First-principles data

Calculations on orthorhombic Ni₅IrTaTi (space group No. 25) (-1.5% (010) biaxial strain, out-of-plane dimension fixed) with DFT-HSE06 (remark: doubtful) yield an electronic density of states near the Fermi level (within about 0.2 eV) of 0.213 states/eV per atom.

With DFT (LDA), we obtain for tetragonal SnNiCo₂ (space group No. 123) (remark: doubtful: it relaxed to a cell whose proportions differ from the given one's by over 8%) an electronic density of states near the Fermi level (within about 0.2 eV) of 1.384 states/eV per atom, a Fermi-surface average of vF of 1.587 10⁵ m/s, a spin polarisation in the vicinity of the Fermi level of -56.73 % and a maximum site-projected spin moment of 0.872 μB.